Calculated properties

Compound & Case & Functional & Cl-Zr distance at the transition state (a bond that the reaction forms) [Å] & Si-F distance at the transition state (a bond that the reaction forms) [Å] & Si-Cl distance at the transition state (a bond that the reaction breaks) [Å] & F-Zr distance at the transition state (a bond that the reaction breaks) [Å] & Lower bound on the transition state's imaginary frequency [cm-1] \\
\hline
β-ZrF$_{4}$(100) plus one ZrF$_{4}$ formula unit & ligand transfer F* + SiCl3(CH3) → Cl* + SiFCl2(CH3), which hands Cl to the added Zr atom (originally bonded to 6 F), 1.54 nm^2 surface supercell & r²SCAN+rVV10 & 2.54 & 1.85 & 2.38 & 2.10 & 75 \\